First-principles data

MgZn7O8 [Pm], -1% uniaxial strain along [001]
functional: WC
theoretical Eg^dir: 1.075 eV